DFT results

## diamond (C), O at a substitutional site neighboring Mg at a substitutional site (O_C–Mg_C), charge +1, spin 3/2, about Cs symmetry, nucleus: C with 3 C at 1.47 to 1.51 Å and 1 Mg at 1.87 Å, 3.27 Å from the atom with the most spin, mean of 2 alike
DD-PBE0 on HSE06 geometries results
remark: the ground state is unsure
isotropic ¹³C hyperfine coupling a: 20.1 MHz
axial ¹³C hyperfine coupling b (A∥ = a + 2b): 18.1 MHz
net spin on the atom (in its Voronoi cell): 0.437 electrons

## 4H-SiC in P63mc, Ti on Si's site next to interstitial N, 4H polytype, charge +2, spin 1/2, on the quasi-cubic site of Si, about Cs symmetry, nucleus: C with 1 N at 1.26 Å, 2 Si at 1.90 Å and 1 Ti at 2.79 Å, 1.26 Å from the atom with the most spin
DD-PBE0 on HSE06 geometries results
isotropic ¹³C hyperfine coupling a: -28.4 MHz
axial ¹³C hyperfine coupling b (A∥ = a + 2b): 14.7 MHz
net spin on the atom (in its Voronoi cell): 0.117 electrons